Computed values

## Ni2GeSi (Pmc21)
DFT (LDA) results
calculated band gap Eg: 0.00 eV

## MgHgS2 (Pmc21)
DFT (r2SCAN) results
formation energy from the elements: -0.92 eV per atom

## Sc3ZrPd2 (P4/mmm)
DFT (r2SCAN) results
atomic volume: 19.8 Å3/atom

## BaSrGa2F10 (Imm2)
DFT (PBEsol) results
CBM effective mass: 0.58 m_e

## Cu5Fe (Cmmm)
DFT (r2SCAN) results
spin polarisation near the Fermi level: -39.92 %
isotropic shear modulus μ (Hill approximation): 55.68 GPa
VRH-averaged elastic modulus E: 149.5 GPa
νH: 0.343
polycrystalline longitudinal elastic wave velocity vl: 5.125 km/s
aggregate shear-wave velocity VS: 2.507 km/s

## C26H26S2 (P-1), pressurized to 3 GPa
DFT (LDA) results
remark: doubtful
CBM effective mass: 2.19 m_e

## Cs2ZrBr5Cl (I4mm)
PET-OMAD-S (machine-learned potential) results
remark: without LO-TO splitting
highest phonon wavenumber at q = 0 (without LO–TO splitting): 296 cm-1

## CrPd4Au3 (I4/mmm)
DFT (PBEsol) results
net magnetization: 0.42 μB per atom

## HfGeN2O (I4mm)
SevenNet-0+D3(BJ) (machine-learned potential) results
remark: without LO-TO splitting
highest phonon wavenumber at q = 0 (without LO–TO splitting): 848 cm-1

## Fe2NiAl2B2 (Cmmm)
SevenNet-l3i5 (machine-learned potential) results
frequency of the lowest Γ-point optical mode (negative values denote imaginary frequencies): 104.8 cm-1

## CaSbAsO6 (P-31m), on the lattice of SrSbAsO6
AM05 results
CBM effective mass: 0.48 m_e

## HfOs4Zn2Ge (P4/mmm)
MACE-MPA-0 (machine-learned potential) results
remark: without LO-TO splitting
highest phonon wavenumber at q = 0 (without LO–TO splitting): 232 cm-1